| Crystal | Symmetry | Case | Method | Remark | Result | measured |
|---|---|---|---|---|---|---|
| halite-type AlN with scandium replacing 25% of the host cations | - | unstressed, disorder represented by a single Al36Sc12N48 quasirandom cell | DFT-LDA | the same calculation in r2SCAN+rVV10 missed its lab check | energy difference from the wurtzite phase, E − E_wurtzite 23.8 meV per formula unit | - |
| bare W(110) surface | - | reaction [C5H4N]* + Mo(PhEt)2 → [C5H4N]Mo(PhEt)* + PhEt (Mo(PhEt)2 = bis(ethylbenzene)molybdenum) at a full inhibitor layer of pyridine (bound by pyridine → C5H4N* + ½ H2; 4.7 per nm²), less one molecule per cell,, surface cell area 1.48 nm² | r²SCAN+rVV10 | not checked against measurements; a spectator ligand has slipped on or left its metal; a structure isn't fully relaxed | reaction energy from the separated reactants to the adsorbed products -2.52 eV; ΔE_r for non-interacting reactants going to non-interacting products -1.87 eV | - |
| 4H-carborundum | P63mc | complex of an O-for-C substitution and O at an interstitial site, 4H polytype, charge 0, C1 but nearly Cs symmetry, local vibrational mode: the 2nd highest of 3, an asymmetric Si-O-Si stretch | RPBE at r²SCAN's lattice | - | harmonic frequency 1089 cm^-1 | - |
| the reaction Rh(CH2CHCH2)3* → Rh(CH2CHCH2)2* + CH2CHCH2* on Rh(111) precovered with 12.7 H per nm² | - | 1.57 nm² cell | optB88-vdW//rev-vdW-DF2 | the same calculation in rev-vdW-DF2 missed its lab check on clean surfaces' barriers; DFT didn't follow the whole path | forward barrier E_a,fwd, referenced to the adsorbed reactant 0.19 eV | - |
| Ag(111) with 0.9 Cl/nm² on the terrace | - | etch step *Ag + *Cl → AgCl(g) (the Ag is an adatom, and takes Cl from the terrace), 1.15 nm² supercell | r²SCAN+rVV10 | the saddle may be that of another motion | Bader charge of the reacting Cl atom at the transition state -0.59 e | - |
| CoSi2 | Fm-3m | fluorite-type structure, in tension along [221], other stresses relaxed | DFT (PBEsol) | - | true stress σ at a tensile strain of 27.5% 31.1 GPa | - |
| free pair of neutral arsenic and ruthenium atoms | - | for the lowest state found, signed by the polarity of the ruthenium end | scalar-relativistic r²SCAN | - | electric dipole moment μ(r = 0.7 Å) -2.70 D; electric dipole moment μ(r = 0.8 Å) -1.67 D; electric dipole moment μ(r = 0.9 Å) -1.07 D; electric dipole moment μ(r = 1 Å) -0.22 D; electric dipole moment μ(r = 1.1 Å) -2.93 D; electric dipole moment μ(r = 1.2 Å) -2.15 D | - |
| monoclinic hafnium(IV) oxide | P21/c | C at an interstitial site, μ_tot(q = 0) = 0 μB, μ_tot(q = -1) = 1 μB, q = -1 in a metastable atomic configuration | r2SCAN meta-GGA | one charge is never the lowest (negative U); this method missed its lab check | acceptor ionization energy (0/-1) 3.59 eV; E_CBM - E(0/-1) 1.00 eV | - |
| short-circuited W(110)/Hf0.5Zr0.5O2(001)/W(110) capacitor with a polar Pca2_1 film | - | bcc tungsten constrained to the film's in-plane cell, ordered alloy 8 cationic layers thick, one domain, sharp interfaces, 1/2 surplus hydrogen per outer-layer cation on the top-electrode side, polarization defined against cubic fluorite and pointing away from that side | RPBE on r²SCAN+rVV10 geometries | not checked against measurements | out-of-plane internal field E_int in the film (positive if parallel to the polarization) 0.4 MV/cm | - |
| gaseous Al(SH)2 | - | name: bis(sulfanyl)aluminium | r²SCAN-D4//ωB97X-D3(BJ) | not checked against measurements | vertical IP 8.09 eV; IP_ad 7.28 eV; EA_vert 1.32 eV; AEA 1.78 eV; anion vertical detachment energy 2.11 eV | - |
| AbBcA BaCcB → AbBcA CbAaC sliding pathway of bilayer α-In2Se3 with its four-coordinate sides on the outside | - | P = 0.5 GPa along the layer normal, ABC notation starting at the bottom, uppercase for anion sites | rev-vdW-DF2 | not checked against measurements | second-order 2D elastic constant C11 of a single sheet 66.2 N/m; second-order 2D elastic constant C12 of a single sheet 25.6 N/m | - |
| amorphous SiO2 with 2.1 OSiMe3 and 2.1 OH per nm² | - | recoil ejection of CH3 from the surface, CH3 with 1 C-Si bond to the surface given a translational kick straight out along the normal, its C starting 0.92 Å under the highest atom, in a 1.45 nm² cell at 0 K | r2SCAN meta-GGA | not checked against measurements; a learned potential made the glass | ΔE for removal of neutral CH3 to infinity (all atoms frozen) 4.29 eV | - |
| In-site Al near the a-HfO2/a-In2O3 interface | - | at a depth of 0.3 Å in amorphous In2O3 from interface 1 | HSE06 hybrid DFT | one site in one model; shallow levels aren't counted | lowest-formation-energy charge state across the whole amorphous In2O3 band gap 0.00 e | - |
| ordered Sc0.125Al0.875N | Cm | Mo-for-Al substitution, ordered alloy, Wyckoff position 2a, coordinated by 4 N at an average distance of 1.91 Å | DD-RSH-CAM | less sure for a partly filled d or f shell | E(+3/+2) - E_VBM 1.48 eV; E_CBM - E(+3/+2) 4.54 eV; E(+2/+1) - E_VBM 2.19 eV; E_CBM - E(+2/+1) 3.83 eV; E(+1/0) - E_VBM 3.95 eV; donor ionization energy (+1/0) 2.06 eV | - |
| BaOs4Sb12 | Im-3 | r2SCAN structure | r²SCAN + Boltzmann transport with a constant relaxation time | this method missed its lab check on Hall coefficients for a constant mean free path | low-field Hall coefficient R_0 at T = 295 K 5.34 ×10⁻¹⁰ m³/C | - |
| CH3C(CH)(CH2)NH2 on β-Mo2N(001) with both Mo and N atoms in the terminating layer | - | - | optB88-vdW//rev-vdW-DF2 | the same calculation in rev-vdW-DF2 missed its lab check | formation energy w.r.t. CH4(g) + NH3(g) + H2(g) 1.86 eV | - |
| the reaction Ti(N(CH3)2)4(g) + 13 AlH(CH3)2(g) → Al3Ti(s) + 4 Al(N(CH3)2)(CH3)2(g) + 6 Al(CH3)3(g) + 13/2 H2(g) | - | - | ωB97M(2) with measured sublimation enthalpies and rev-vdW-DF2's formation energy of the solid | the same calculation in ωB97M-V missed its lab check | enthalpy of reaction at 298 K -7.34 eV | - |
| the reaction CCCCC* → CCCC* + C* on Mo(321) | - | - | harmonic transition-state theory on RPBE//rev-vdW-DF2 | - | decadic logarithm of the forward rate coefficient in s⁻¹ at 200 °C 5.8; decadic logarithm of the forward rate coefficient in s⁻¹ at 300 °C 7.1; decadic logarithm of the forward rate coefficient in s⁻¹ at 400 °C 8.0; 300 °C reverse rate constant per site at unit coverages, log10(k/s⁻¹) 6.5 | - |
| polar orthorhombic (Pca21) ZrO2 with Al on 6.25% of the cation sites and Ta on 6.25% of the cation sites | - | all stresses relaxed to zero, one SQS model Zr28Al2Ta2O64, homogeneous (not domain-wall) switching with polar and spacer layers swapped | r²SCAN+rVV10 | the band's highest image may be no saddle; another path to the same state is lower | V‡ per cation site 35.97 Å3; calculated band-gap energy (at the transition state) 4.5 eV | - |
| Ru(0001) with a quarter monolayer of atomic oxygen adsorbed at hcp hollows in a (2×2) arrangement | - | surface Ru atom (bonded to H, O and 9 Ru; 1.1 Å below the adsorbate-free surface's top heavy atom; one of 2 alike) beside reacted HBr (split into Br (on Ru) and H (on Ru)), coverage = 0.99/nm2 | PBEsol ΔSCF on r²SCAN+rVV10 geometries | other products may be lower | Ru 3d5/2 XPS peak position on a Fermi-referenced binding-energy scale calibrated with one measured line 280.06 eV; ΔBE(Ru 3d5/2) vs. the substrate peak 0.06 eV | - |
| hydroxylated m-ZrO2(-111) with 4.5 bridging OH/nm² | - | reaction O-H* + HfCl4 → O-HfCl3* + HCl, 1.33 nm² supercell, gas pressure 10 Pa | transition-state theory on ωB97M-V//r²SCAN+rVV10 | not checked against measurements; with estimated vibrations | Arrhenius activation energy for product desorption into the gas phase at 250 °C 0.45 eV; log10 of the rate coefficient for desorption of the gaseous product in s⁻¹ at 250 °C 10.8 | - |
| a single Cu adatom on bare RuAl(110) | - | - | rev-vdW-DF2 | the same calculation in r2SCAN+rVV10 missed its lab check on barriers | hopping barrier along the easiest diffusion direction 0.353 eV | - |
| the gas-phase dissociative ionization e⁻ + PH2Me → PHMe + H⁺ + 2 e⁻ | - | - | B2GP-PLYP-D3(BJ)//ωB97X-D3(BJ) | not checked against measurements | 0 K thermochemical limit for the reaction 16.91 eV | - |
| α-gallium mononitride | - | gallium–nitrogen divacancy, spin-polarized, total moment 2 μB at charge state +2 and 1 μB at charge state +1 | r2SCAN meta-GGA | such values missed their lab check | Franck–Condon shift d_FC in charge state +2, from the geometry of charge state +1 0.38 eV; mean number of phonons emitted (Huang–Rhys factor) on relaxing in charge state +2 from the charge +1 geometry 9.4; effective phonon frequency ħΩ for charge state +2 in the +2/+1 configuration coordinate diagram 30 meV; Franck–Condon shift d_FC in charge state +1, from the geometry of charge state +2 0.37 eV; mean number of phonons emitted (Huang–Rhys factor) on relaxing in charge state +1 from the charge +2 geometry 8.2; effective phonon frequency ħΩ for charge state +1 in the +2/+1 configuration coordinate diagram 34 meV | - |
| gas-phase dissociative ionization e⁻ + Ga(NEt2) → Ga + NEt2⁺ (rearranged) + 2 e⁻ | - | - | B2GP-PLYP-D3(BJ)//ωB97X-D3(BJ) | not checked against measurements | 0 K thermochemical limit for the reaction 8.26 eV | - |
| gas-phase dissociative ionization e⁻ + MoCp(allyl) → Mo(allyl) + Cp⁺ + 2 e⁻ | - | - | B2GP-PLYP-D3(BJ)//ωB97X-D3(BJ) | not checked against measurements; a ground state's spin is unsure | 0 K thermochemical limit for the reaction 12.58 eV | - |
| alpha-aluminum(III) oxide | R-3c | Mg-for-Al substitution, minimum-energy configuration at every charge state | HSE06 hybrid DFT | not checked against measurements | acceptor ionization energy (0/-1) 0.69 eV; pressure derivative of the (0/-1) level position above the valence-band maximum -5 meV/GPa; linear pressure coefficient of E_CBM − ε(0/-1) 56 meV/GPa | Al2O3 (sapphire, R-3c): defect level above the valence band = 0.7 eV (single crystal, for Mg, 220 to 300 K, acceptor, thermal energy to free trapped hole, compensated crystals after UV excitation, thermal recombination kinetics) |
| Σ9 (114)[1-10] symmetric tilt grain boundary in rock-salt ZrN | - | - | r2SCAN meta-GGA | not checked against measurements | GB energy 2.28 J/m^2; excess volume per unit area 0.77 Å | - |
| platinum dialuminide | Fm-3m | N bound to the Pt vacancy, N uptake from NH3 with H2 evolution, at a site bordered by 4 Al, counting the cost of creating the vacancy by moving one Pt to its elemental phase | PBEsol on rescaled r²SCAN geometries | not checked against measurements | solution energy without ZPE correction 3.42 eV; solution energy with zero-point vibrational energy (ZPVE) evaluated at the r2SCAN level 2.98 eV | - |
| polar orthorhombic (Pca21) Hf0.5Zr0.5O2 | - | (001) film at -1% biaxial strain, one quasi-random Hf16Zr16O64 cell, single domain, axis 1 the long one and 3 along the polarization as counted from fluorite | r²SCAN+rVV10 | not checked against measurements | d33,f along the film normal -2.98 pm/V | - |
| the reaction SiHI2* → SiI2* + H* on Si-terminated PtSi(011) (axes b < a < c) | - | - | rev-vdW-DF2 | - | Si-H bond length in the transition state (breaking bond) 2.00 Å; transition-state imaginary-mode wavenumber with immobile slab atoms, sign dropped 186 cm^-1; Q_ads^TS (Bader, net) -0.25 e; zero-point energy contribution to the forward activation barrier -0.07 eV | - |
| gas-phase ligand exchange Ti(N(CH3)2)4 + SiH2Cl2 → Ti(N(CH3)2)3Cl + SiH2ClN(CH3)2 | - | - | transition-state theory with Eckart tunneling on ωB97M-V//ωB97X-D3(BJ) | not checked against measurements; overstated, as the saddle lies below the reactants | log₁₀[k_∞(100 °C)/(cm³ molec⁻¹ s⁻¹)] -17.4; log₁₀[k_∞(200 °C)/(cm³ molec⁻¹ s⁻¹)] -17.3; log₁₀[k_∞(300 °C)/(cm³ molec⁻¹ s⁻¹)] -17.2; log₁₀[k_∞(400 °C)/(cm³ molec⁻¹ s⁻¹)] -17.0 | - |